Simulation summary

## the aqueous cleavage of the Si-N bond of SiF3-N(SiH3)2 (a cluster model of silicon nitride) by acid hydrolysis with H3O⁺, 6 further explicit waters, etchant at 1 mol/L, associative path
r²SCAN-D4/SMD//B3LYP-D4 results
remark: this method missed its lab check; probably too high, as the hydronium must stay beside the bond
fourth transition-state free energy with respect to infinitely separated reactants (silicon–nitrogen bond cleavage, 25 °C): 15.2 kJ mol⁻¹
product-complex free energy at 25 °C, referenced to the free reactants: -11.3 kJ mol⁻¹

## breaking of the Si-O bond in a cluster model of SiO2, Si(OSiH3)F2-OSiH3, on reaction with HF2⁻ in the aqueous phase, extra explicit waters: 2, etchant: 1 M, mechanism: associative
DLPNO-CCSD(T)/CBS//B3LYP-D4 plus ωB97M-V/SMD solvation results
remark: this method missed its lab check
fourth transition-state free energy with respect to infinitely separated reactants (silicon–oxygen bond cleavage, 25 °C): 8.2 kJ mol⁻¹
product-complex free energy at 25 °C, referenced to the free reactants: -10.2 kJ mol⁻¹

## Si-N bond scission by aqueous H3PO4 in SiF3-NHSiH3 (a model cluster for Si3N4), extra explicit waters: 4, etchant: 1 M, mechanism: associative
ωB97M-V/SMD//B3LYP-D4 results
remark: this method missed its lab check; in ωB97M-V/SMD it lies below a neighboring minimum, so is no barrier from that side
relative Gibbs energy of TS4 (hydrogen transfer, 25 °C, separated reactants taken as zero): -32.3 kJ mol⁻¹

## rupture of the Si–N bond of Si(NH2)(OH)2-N(SiH3)2 (a molecular model of silicon nitride) by the OH⁻ anion together with the N(CH3)4⁺ cation in water, 3 additional explicit water molecules, 1 M preassociated etchant, associative pathway
ωB97M-V/C-PCM//B3LYP-D4 results
remark: this method missed its lab check
free-energy change at 25 °C on going from the separated reactants to the fourth transition state (in which Si–N breaks and H is transferred): 41.6 kJ mol⁻¹
product-complex free energy at 25 °C, referenced to the free reactants: -30.9 kJ mol⁻¹

## scission of the Si-N bond of SiF3-NHSi(NH2)3 (a Si3N4 model cluster) by OH⁻ in aqueous solution, extra explicit waters: 3, etchant: 1 M, mechanism: associative
r²SCAN-D4/SMD//B3LYP-D4 results
remark: this method missed its lab check
fourth transition-state free energy with respect to infinitely separated reactants (silicon–nitrogen bond cleavage, 25 °C): -32.8 kJ mol⁻¹
product-complex free energy at 25 °C, referenced to the free reactants: -92.1 kJ mol⁻¹

## the aqueous cleavage of the Si-O bond of Si(OSi(OH)3)F2-OSi(OH)3 (a cluster model of SiO2) by water (helped by H3PO4), 3 further explicit waters, etchant at 1 mol/L, associative path
LC-ωPBE-D3(BJ)/SMD//B3LYP-D4 results
remark: this method missed its lab check
fourth transition-state free energy with respect to infinitely separated reactants (silicon–oxygen bond cleavage, 25 °C): 39.7 kJ mol⁻¹
product-complex free energy at 25 °C, referenced to the free reactants: 19.5 kJ mol⁻¹

## water-driven Si-N bond cleavage of Si(NH2)2-NH in cyclic Si(NH2)2NH(SiH2NH)3 (SiNx cluster) in aqueous solution, 3 additional explicit water molecules, pure water, associative mechanism
LC-ωPBE-D3(BJ)/SMD//B3LYP-D4 results
remark: this method missed its lab check
fourth transition-state free energy with respect to infinitely separated reactants (silicon–nitrogen bond cleavage, 25 °C): 28.9 kJ mol⁻¹
product-complex free energy at 25 °C, referenced to the free reactants: -39.9 kJ mol⁻¹

## neutral Si–N bond hydrolysis in SiF3–NHSi(CH3)3 (SiCN cluster model) in water, 3 additional explicit water molecules, pure water, associative mechanism
PBE0-D3(BJ)/SMD//B3LYP-D4 results
remark: this method missed its lab check; no saddle was found, so a constrained structure stands in for it
fourth transition-state free energy with respect to infinitely separated reactants (silicon–nitrogen bond cleavage, 25 °C): 6.5 kJ mol⁻¹

## aqueous Cd–S oxidation reaction between Br2 and the Cd(OH)(H2O)2–SH molecular cluster model of CdS, extra explicit H2O: 3, etchant: 1 mol/L, reaction type: multistep oxidation
PBE0-D3(BJ)/SMD//B3LYP-D4 results
remark: this method missed its lab check; includes the metal's uptake of water; the metal may hold too few waters
Gibbs energy of the fourth transition state relative to the separated reactants (Cd-O forms and Cd-S breaks, 25 °C): -123.8 kJ/mol
product-complex free energy at 25 °C, referenced to the free reactants: -161.8 kJ mol⁻¹

## aqueous cleavage of the Si-O bond of SiF-O at a corner of the prism Si6O9, on the edge between its two triangles, whose other corners bear H (a cluster model of SiO2) by HF2⁻, extra explicit waters: 3, etchant: 1 M, mechanism: associative
LC-ωPBE-D3(BJ)/SMD//B3LYP-D4 results
remark: this method missed its lab check
fourth transition-state free energy with respect to infinitely separated reactants (silicon–oxygen bond cleavage, 25 °C): 15.1 kJ mol⁻¹
product-complex free energy at 25 °C, referenced to the free reactants: -12.7 kJ mol⁻¹

## the aqueous cleavage of the Si-O bond of Si(OSiH3)F2-OSiH3 (a cluster model of SiO2) by F⁻, 2 further explicit waters, etchant at 1 mol/L, associative path
DLPNO-CCSD(T)/CBS//B3LYP-D4 plus ωB97M-V/SMD solvation results
remark: this method missed its lab check; in ωB97M-V/SMD it lies below a neighboring minimum, so is no barrier from that side
fourth transition-state free energy with respect to infinitely separated reactants (silicon–oxygen bond cleavage, 25 °C): 29.7 kJ mol⁻¹

## H3PO4-induced splitting of ZrF3-OZr(OH)3 (ZrO2 model cluster) at its Zr–O bond under aqueous conditions, 3 additional explicit H₂O, etchant at 1 mol L⁻¹, path starting with binding of the new group at the metal center
LC-ωPBE-D3(BJ)/SMD//B3LYP-D4 results
remark: this method missed its lab check; includes the metal's uptake of water; the metal may hold too few waters; forms with a further bridge, which can be much lower, were left out
fourth transition-state free energy with respect to infinitely separated reactants (zirconium–oxygen bond cleavage, 25 °C): -94.2 kJ mol⁻¹
product-complex free energy at 25 °C, referenced to the free reactants: -100.8 kJ mol⁻¹